Calculated properties

- Ca2Ag6Zn (P-3m1, No. 164), Cu-on-Ag substitution (Cu(Ag)), 1 out of 18: HSE (remark: doubtful: it includes the strain energy of another functional's geometry) substitution energy 0.25 eV
- V6Cr5Al (Immm, No. 71): mBEEF electronic density of states near the Fermi level (within about 0.4 eV) 0.864 states/eV per atom
- U2Ir2Sn (P4/mbm, No. 127): rVV10 electronic density of states near the Fermi level (within about 0.2 eV) 2.074 states/eV per atom, DOS spin polarization near EF 56.07 %, largest local magnetic moment (spin contribution) 1.314 Bohr magnetons
- Ru4IrNiAl4 (P4mm, No. 99), neutral Ni-on-Ir antisite defect (Ni(Ir)), relative to the pure elements, supercell of 40 atoms: MACE-MPA-0 (machine-learned potential) defect formation energy -0.22 eV
- HfRhSi (Pnma, No. 62), (001) facet, film 11.1 angstroms in thickness: MS0 (remark: doubtful: it includes the strain energy of another functional's geometry) specific surface energy 2.65 J/m²
- Hf2RuZn (P4/mmm, No. 123), (110) facet, film 13.6 angstroms in thickness: PET-MAD-S 1.6 (machine-learned potential) specific surface energy 1.85 J/m²
- BaZn5 (Cmcm, No. 63), Cd-on-Zn substitution (Cd(Zn)) (site 2 of 3), 1 out of 20: r²SCAN lattice parameter a 10.80 Å, cell parameter along the b axis 8.337 Å, c 5.348 Å, average distance from the dopant site to its 8 nearest neighbors 2.729 Å, ΔV/V (per-atom volumes) 2.231 %
- PtBr2I2 (C2/m, No. 12), Se-on-Br substitution (Se(Br)), 1 out of 10: LDA net spin magnetic moment per cell 1.073 Bohr magnetons, largest local magnetic moment (spin contribution) 0.455 Bohr magnetons
- Cd2HgZnS4 (P1), neutral Cd vacancy (site 2 of 2), 32-atom cell, from the pure elements: r²SCAN+rVV10 defect formation energy 4.23 eV
- Hf4C2AsTe (P-6m2, No. 187), (11-20) facet, film 8.6 angstroms in thickness: HSE12s (remark: doubtful: it includes the strain energy of another functional's geometry) specific surface energy 1.98 J/m²
- rhombohedral BiFeO3, P-on-Fe substitution (P(Fe)), 1 out of 6: HSE theoretical electronic gap between occupied and empty levels 2.049 eV, net spin magnetic moment per cell 3 Bohr magnetons, largest local magnetic moment (spin contribution) 4.072 Bohr magnetons
- InGa3Al2Sb6 (C2, No. 5), neutral Ga vacancy (V(Ga)) (site 2 of 3), relative to the pure elements, supercell of 36 atoms: PBEsol+D3 (remark: doubtful: it includes the strain energy of another functional's geometry) defect formation energy 2.37 eV